DFT results

Calculations on a neutral Ti antisite on the Ni site in Ni4 Si4 Ti3 [C2/m] (cell size N_atoms = 33) with r²SCAN yield a calculated gap between filled and empty levels of 0.000 eV.

Calculations on a substitutional Bi impurity at the Te site in Pb2 Se2 Sn1 Te1 [P-3m1] (substitution level 1/4) with r2SCAN+rVV10 yield a calculated gap between filled and empty levels of 0.000 eV.

Calculations on a substitutional Co impurity at the Se site (site 1 of 3) in Hf1 Se3 [P2₁/m] (substitution level 1/24) with BEEF-vdW (remark: doubtful: the moment doesn't fit the electron count, so bands are partly filled on this k-mesh) yield a calculated gap between filled and empty levels of 0.000 eV.

With HSE06, we obtain for a substitutional Ge impurity at the Bi site in Bi1 Na3 [P-3c1] (substitution level 1/6) (remark: doubtful: the moment doesn't fit the electron count, so bands are partly filled on this k-mesh) a calculated gap between filled and empty levels of 0.000 eV, a net spin moment of the cell of 1.5 μB and a largest spin moment on one atom of 0.298 μB.

Calculations on As1 Te1 Y1 [Pnma] with HSE06 yield a calculated gap between filled and empty levels of 0.084 eV.

Calculations on a substitutional Cr impurity at the Ti site (site 1 of 2) in hexagonal BaTiO₃ (substitution level 1/6) with HSE06 yield a calculated gap between filled and empty levels of 1.618 eV, a net spin moment of the cell of 2 μB and a largest spin moment on one atom of 2.034 μB.

Calculations on Ta substituting for Sn (next to 6 Se) in HfSnS2Se2 [P3m1] (1 in 8) with HSE06+D3(BJ) yield a calculated gap between filled and empty levels of 0.000 eV.

Calculations on a substitutional Zn impurity at the Bi site (next to 3 Bi) in sulphotsumoite (Bi₃Te₂S) (16.7% Zn doping) with LDA yield a calculated gap between filled and empty levels of 0.000 eV.

Calculations on a substitutional P impurity at the Se site (site 3 of 3) in Cd2 Hg3 Se3 Te2 [Cm] (substitution level 1/9) with AM05 yield a calculated gap between filled and empty levels of 0.000 eV.

Calculations on a neutral native Te interstitial in Hg6 Mg1 Te7 [Cm] (cell size N_atoms = 42) with optPBE-vdW yield a calculated gap between filled and empty levels of 0.000 eV.

With r2SCAN+rVV10, we obtain for a substitutional Re impurity at the Ni site in Ni1 O6 Ta2 [P4₂/mnm] (substitution level 1/4) a calculated gap between filled and empty levels of 0.000 eV.

Calculations on a neutral Cu interstitial in ZrVO4 [P2/c] (24-atom cell) with HSE06 yield a calculated gap between filled and empty levels of 1.500 eV, a net spin moment of the cell of 5 μB and a largest spin moment on one atom of 1.788 μB.